Calculated properties

compound, symmetry, system, functional, remark, result
hydroxylated (0001) face of La2O3 in the hexagonal phase with an areal density of 10.0 OH per nm², -, "band of the bend of OH bonded to three La (the highest in wavenumber of 4 such; one mode per cell) at the reacting site after the step O-H* + O-HfCl3* → (O)2HfCl2* + HCl (earlier: HfCl4 binds at O-H and loses Cl as HCl), 1.2 nm² supercell", PBEsol, not checked against measurements; one of several forms of this termination; the product may have lower forms, per-cell infrared absorption intensity for light polarized normal to the surface 1.2 km/mol
Tc-doped 2H-MoS2 (P63/mmc) with 4.17% of Mo sites substituted (7.7×10²⁰ cm⁻³), -, "bulk vdW solid, neutral dopant array, undoped-host lattice parameters from r2SCAN+rVV10, site point group mm2, SOC off", r2SCAN on r2SCAN+rVV10 geometries, "not checked against measurements; another form is close in energy, and other methods may prefer it; the conduction band edge is ill-defined", "ΔE on doping of the lowest split CBM level (minority spin) -0.130 eV; spectral weight w of the lowest-lying sublevel of the minority-spin conduction-band edge 24 %; ΔE_CBM (doped − undoped, 2nd-lowest sublevel, minority spin) -0.049 eV; spectral weight of the second-lowest CBM-derived level (minority spin) 20 %; minority-spin shift of the third-lowest conduction-band-edge sublevel upon doping 0.035 eV; minority-spin spectral weight of the third-lowest split conduction-band-edge level 46 %"
isolated Sb(ads) at step B (triangular microfacet) of Zn(0001), -, -, r2SCAN+rVV10, "not checked against measurements; probably depends on the cell's size; one such structure, met by chance", "adsorption energy referenced to the free atom, for the incorporated or reconstructed state -3.198 eV"
AlN, P63mc, "ordered alloy with Te substituting for 1 of 8 N atoms, wurtzite, charge-neutral Al8N7Te supercell, space group P3m1", r²SCAN, good to about 1 Å³, volume change per Te atom relative to the pure host 26.6 Å³
amorphous In-Ga-Zn oxide (In:Ga:Zn = 2:1:3), -, "O atom (bonded to 1 In, 1 Ga and 1 Zn; 3.99 Å from the defect) at an O vacancy holding two H (charge +2; as one H on metal and a hydroxyl; the missing O was bonded to 3 In and 1 Zn; nearest metals In at 2.0 Å, Zn at 2.3 Å, In at 2.4 Å, In at 2.8 Å and Zn at 2.8 Å)", r²SCAN, "not checked against measurements; a learned potential made the glass; without the cell's charged background, about 0.2 eV higher per unit of positive charge; with the core hole its sign may differ", "ΔE_B(O 1s, initial state) with respect to the pristine-film O average 0.06 eV; O 1s BE shift (initial state only, same atom, defective minus pristine) 0.07 eV"
the reaction cyclo[CCHCHCHCH]* → cyclo[CCCHCHCH]* + H* on Mo/N-terminated β-Mo2N(001), -, -, harmonic transition-state theory on r2SCAN+rVV10//rev-vdW-DF2, the same calculation in rev-vdW-DF2 missed its lab check on barriers, log10 of the forward rate constant in s⁻¹ at 200 °C 8.1; log10 of the forward rate constant in s⁻¹ at 300 °C 9.0; log10 of the forward rate constant in s⁻¹ at 400 °C 9.7; log10 of the reverse reaction rate per site in s⁻¹ at unit coverages and 300 °C 7.2
amorphous InGaZnO_x (In/Ga/Zn molar ratio 2/3/1), -, "In atom (bonded to 6 O and 1 H; to 6 O without the defect; 2.06 Å from the defect) at an O vacancy holding one H (charge +1; as H on metal; the missing O was bonded to 3 In and 1 Ga; nearest metals In at 2.3 Å, In at 2.4 Å, Ga at 2.4 Å, In at 2.5 Å and Ga at 2.8 Å)", r²SCAN, "not checked against measurements; a learned potential made the glass; without the cell's charged background, about 0.2 eV higher per unit of positive charge; with the core hole its sign may differ", "ΔE_B(In 1s, initial state) with respect to the pristine-film In average 0.26 eV; In 1s BE shift (initial state only, same atom, defective minus pristine) 0.17 eV"
perovskite CaTiO3 with 1 K on the Ca site and 1 Nb on the Ti site in 8 formula units, -, "one special quasirandom structure, stress-free, space group P1, pseudo-cubic axes ordered a ≤ b ≤ c", PBEsol on r2SCAN+rVV10 geometries, this method missed its lab check, optical relative permittivity parallel to a 6.19; ε_∞ along b 6.08; c-axis electronic dielectric constant 6.09